First-principles data

With r²SCAN, we obtain for CoOsP [Pnma, orthorhombic] a heat of formation of -0.13 eV atom⁻¹. With r²SCAN, we obtain for Co6Pt18BP3 [P4/mmm, tetragonal] a heat of formation of -0.24 eV atom⁻¹. With r2SCAN+U, we obtain for Ni2MoO6 [P4_2/mnm, tetragonal] a heat of formation of -1.31 eV atom⁻¹. Calculations on Ca5Sn2As6 [Pbam] with r²SCAN yield a heat of formation of -1.04 eV atom⁻¹. Calculations on Zr3PS4 [C2/m, monoclinic] with r²SCAN yield a heat of formation of -1.68 eV atom⁻¹. With r2SCAN+rVV10, we obtain for Au7SnRuSb7F48 [P1, triclinic] a heat of formation of -2.00 eV atom⁻¹. With r²SCAN, we obtain for Ta3Fe2Ru2 [I4/mmm, tetragonal] a heat of formation of -0.24 eV atom⁻¹. Calculations on CrRu15AlGe15 [R3] with r²SCAN yield a heat of formation of -0.28 eV atom⁻¹. Calculations on CsAgTeS3 [P2_1/c, monoclinic] with r2SCAN+rVV10 yield a heat of formation of -0.53 eV atom⁻¹. Calculations on BiSn5Se6 [P21/m] with rev-vdW-DF2 yield a heat of formation of -0.41 eV atom⁻¹. With r²SCAN, we obtain for NaY3GeS3 [I4_132, cubic] a heat of formation of -1.92 eV atom⁻¹. Calculations on Ca4Al2Sb2Se3 [R-3m, rhombohedral] with r²SCAN yield a heat of formation of -1.51 eV atom⁻¹. With r²SCAN, we obtain for NaLiMg2Sb2O8 [I-4] a heat of formation of -2.10 eV atom⁻¹. Calculations on BaB2O4 [P2_1/c, monoclinic] with r2SCAN+rVV10 yield a heat of formation of -2.95 eV atom⁻¹. Calculations on Sr2La2Mg2TaSbO12 [R3, rhombohedral] with HSE yield a heat of formation of -2.94 eV atom⁻¹. Calculations on Sr24UW7N32 [P1, triclinic] (no spin) with r2SCANh yield a heat of formation of -1.12 eV atom⁻¹.